crystal	functional	result
cubic SnF3(111)/hexagonal WS2(0001) interface	r²SCAN+rVV10 with HSE06 band edges	VBO (SnF3 relative to WS2) -1.91 eV; CBO (SnF3 relative to WS2) 0.555 eV
BiOCl/In2Se3-oct van der Waals heterostructure	r²SCAN+rVV10 with HSE06 band edges	CBO (BiOCl relative to In2Se3-oct) 0.718 eV
Bi on CdSe(000-1)	DFT-r2SCAN	interfacial energy 0.498 J/m²
P63/mmc LiNbO2(0001) on I4/mmm Ba2HfS4(001)	r²SCAN+rVV10 with HSE06 band edges	VBO (LiNbO2 relative to Ba2HfS4) 1.99 eV; CBO (LiNbO2 relative to Ba2HfS4) 2.73 eV